| crystal | space group | case | functional | remark | result |
|---|---|---|---|---|---|
| C | No. 227 | O interstitial at the 30° Shockley partial dislocation, Burgers vector 1/6⟨112⟩, line along ⟨110⟩, glide plane (111), core structure: glide set, with its core atoms paired along the line, one defect per 10.1 Å of line | r2SCAN meta-GGA | this method missed its lab check in Si | E_b to the dislocation (q = 0, E_b > 0 attractive) 5.00 eV |
| pristine monoclinic ZrO2(-111) | - | C atom (in C2H5; bonded to 2 H and C, and to Zr of the surface; C-C 1.52 Å, C-surface Zr 2.27 Å) of the adsorbed product of the step ZnEt* → Zn* + Et* (earlier: ZnEt2 dissociates at its bond to Et), coverage 0.75 × 10¹⁴ cm⁻² | HSE06 ΔSCF on r²SCAN+rVV10 geometries | not checked against measurements; the product may have lower forms | C 1s binding energy shift vs. C bonded to 3 H and C in gas-phase DEZ -2.75 eV |
| MgZn7Se8 | No. 216 | Ag on the Zn site (AgZn), ordered compound, not a random alloy, Wyckoff site 4b, 4 × Se at d_avg = 2.47 Å | r2SCAN meta-GGA | - | N_unpaired (q = 0) 1; N_unpaired (q = -1) 0.0 |
| hydroxylated monoclinic HfO2(001), with 7.6 bridging OH per nm² | - | surface Hf atom (bonded to 6 O, and to Cl of the adsorbate; 1.1 Å below the adsorbate-free surface's top heavy atom) beside intact adsorbed AlCl3, coverage 0.95 per nm² | r²SCAN on r²SCAN+rVV10 geometries | at best metastable, as a reacted form is lower | Bader effective charge of hafnium in the ground state 2.64 e; QTAIM charge of Hf in the presence of the core hole, including the hole's charge 2.78 e |